Q: What does r²SCAN+rVV10 with HSE06 band edges give for Cs2P3(111) on MoSe2(0001)?
A: The valence band offset (Cs2P3 relative to MoSe2) is 0.928 eV and the conduction band offset (Cs2P3 relative to MoSe2) is 0.916 eV.

Q: What does r²SCAN+rVV10 give for HoTl(110) grown on KBr(110)?
A: The minimum distance across the interface d_min is 2.89 angstrom and the interface dipole potential step ΔV is 1.93 eV.

Q: What does DFT (r2SCAN) give for Be on amorphous HfO2 (remark: a learned potential made the glass)?
A: The Φm,vac (separated metal slab) is 4.13 eV and the unrelaxed W_sep is 3.29 J/m^2.

Q: What does r²SCAN+rVV10 give for PtSe2(0001) grown on KNO3(11-20) (remark: this method failed a lab check: work of separation)?
A: The ideal work of separation (W_sep) is 0.219 J/m^2.

Q: What does r²SCAN+rVV10 give for CsCuO(100) grown on tetragonal HfO2(001)?
A: The ideal work of separation (W_sep) is 1.07 J/m^2, the minimum distance across the interface d_min is 2.02 angstrom and the interface dipole potential step ΔV is -2.20 eV.

Task: estimate the r²SCAN+rVV10 with HSE06 band edges result for P4mm BaTiO3(100) on Fd-3m Ge(100).
Answer: valence band offset (BaTiO3 relative to Ge) -3.08 eV and conduction band offset (BaTiO3 relative to Ge) -0.470 eV
When the interface of Ge with BaTiO3 is measured, the conduction band offset is 0.1 eV (in size, approximate; epitaxial a-axis film on Ge with half-monolayer Sr template).

Q: What does HSE06 with spin–orbit coupling give for an In0.3125Al0.125Ga0.5625N/AlxGa1−xN (x = 0.3125) heterostructure on a (10−10) ZnO substrate (remark: this method failed a lab check: barrier for holes)?
A: The valence band offset (In0.3125Al0.125Ga0.5625N relative to Al0.3125Ga0.6875N) is 0.317 eV.

Q: What does r²SCAN+rVV10 with HSE06 band edges give for hexagonal MoS2(0001) on ZnTe(111)B?
A: The valence band offset (MoS2 relative to ZnTe) is -1.02 eV and the conduction band offset (MoS2 relative to ZnTe) is -1.61 eV.

Task: estimate the r²SCAN+rVV10 with HSE06 band edges result for an YSi(111)/Ag2SO4(011) Schottky contact, lattice match 2 (remark: this method failed a lab check: a barrier's change between two metals on one substrate).
Answer: n-type Schottky barrier height 0.140 eV and p-type Schottky barrier height 3.02 eV

Task: estimate the r²SCAN+rVV10 result for Mg2Sn(110) grown on Ba3Nb2O8(01-12).
Answer: ideal work of separation (W_sep) 0.931 J/m^2, minimum distance across the interface d_min 1.97 angstrom and interface dipole potential step ΔV 1.43 eV

Q: What does r²SCAN+rVV10 give for Cmcm Gd3NbO7(010) on Fm-3m PbTe(100)?
A: The ideal work of separation (W_sep) is 0.618 J/m^2, the minimum distance across the interface d_min is 2.18 angstrom and the interface dipole potential step ΔV is 0.236 eV.

Q: What does r²SCAN+rVV10 give for RbH(110) grown on InP(110), lattice match 2?
A: The ideal work of separation (W_sep) is 1.12 J/m^2, the minimum distance across the interface d_min is 1.88 angstrom and the interface dipole potential step ΔV is -3.32 eV.

Task: estimate the r²SCAN+rVV10 with HSE06 band edges result for BaPdS2(010) on InSe(0001) (P6_3/mmc).
Answer: valence band offset (BaPdS2 relative to InSe) 0.517 eV and conduction band offset (BaPdS2 relative to InSe) 0.598 eV

Q: What does HSE06 with spin–orbit coupling give for a ZnxCd1−xSe (x = 0.0625)/Cd0.5Mg0.5Se0.5625Te0.4375 heterostructure on a (001) Zn0.125Cd0.875Se substrate?
A: The conduction band offset (Cd0.5Mg0.5Se0.5625Te0.4375 relative to Zn0.0625Cd0.9375Se) is 0.729 eV, the valence band offset (Zn0.0625Cd0.9375Se relative to Cd0.5Mg0.5Se0.5625Te0.4375) is -0.264 eV, the theoretical band gap of Zn0.0625Cd0.9375Se is 1.41 eV and the theoretical band gap of Cd0.5Mg0.5Se0.5625Te0.4375 is 1.87 eV.

Task: estimate the r²SCAN+rVV10 result for Al(110) grown on Ag5SbS4(010) (remark: this method failed a lab check: work of separation).
Answer: ideal work of separation (W_sep) 1.22 J/m^2

Task: estimate the r²SCAN+rVV10 result for Fm-3m Ag(100) on Pm-3m LaPd3(100), fit 3.
Answer: ideal work of separation (W_sep) 3.25 J/m^2, minimum distance across the interface d_min 2.79 angstrom and work function difference (Ag minus LaPd3) -0.516 eV

Task: estimate the r²SCAN+rVV10 result for Pnma SnS(100) on P63/mmc MoTe2(0001).
Answer: ideal work of separation (W_sep) 0.391 J/m^2, minimum distance across the interface d_min 3.58 angstrom and interface dipole potential step ΔV -0.0521 eV

Task: estimate the r²SCAN+rVV10 with HSE06 band edges result for BeTe(110) on AlF3(10-14).
Answer: valence band offset (BeTe relative to AlF3) 7.52 eV and conduction band offset (BeTe relative to AlF3) -0.843 eV

Q: What does r²SCAN+rVV10 with HSE06 band edges give for P63/mmc La(0001) on P-1 Fe3Al2Si3(001) (remark: this method failed a lab check: a barrier's change between two metals on one substrate)?
A: The n-type Schottky barrier height is 0.841 eV and the p-type Schottky barrier height is 0.163 eV.

Task: estimate the HSE06 with spin–orbit coupling result for a Cd0.4375Mg0.5625S0.5Se0.5/InxAl1−xP (x = 0.9375) heterostructure on a (110) Cd0.625Mg0.375S substrate (remark: this method failed a lab check: barrier for electrons).
Answer: conduction band offset (In0.9375Al0.0625P relative to Cd0.4375Mg0.5625S0.5Se0.5) -0.0213 eV

Task: estimate the r²SCAN+rVV10 result for Fm-3m Na2S(111) on F-43m GaAs(111)B.
Answer: ideal work of separation (W_sep) 0.806 J/m^2, minimum distance across the interface d_min 2.22 angstrom and interface dipole potential step ΔV -1.86 eV

Task: estimate the r²SCAN+rVV10 result for LuIr2(111) grown on WSe2(0001) (remark: this method failed a lab check: work of separation).
Answer: ideal work of separation (W_sep) 1.06 J/m^2

Q: What does r²SCAN+rVV10 give for HoRh(110) grown on Ni2B(101)?
A: The ideal work of separation (W_sep) is 3.76 J/m^2, the minimum distance across the interface d_min is 2.43 angstrom and the work function difference (HoRh minus Ni2B) is -1.17 eV.

Q: What does r²SCAN+rVV10 give for Dy2O2Te(102) grown on InSe(0001) (P-6m2)?
A: The ideal work of separation (W_sep) is 0.362 J/m^2, the minimum distance across the interface d_min is 3.24 angstrom and the interface dipole potential step ΔV is -0.366 eV.